First-principles data

* CH2CNC adsorbed on Ru(0001) precovered with 3.9 CN per nm², 1.02 nm² cell: rev-vdW-DF2 (remark: the layer rearranges into a higher form than its reference, and a lower one may exist) smallest bond length between C of the adsorbate and Ru of the surface 1.98 angstrom, smallest bond length between N of the adsorbate and Ru of the surface 2.19 angstrom, d_max(C-N) within the adsorbate 1.40 angstrom, C–C bond length in the adsorbate 1.44 angstrom, d_max(C-H) within the adsorbate 1.10 angstrom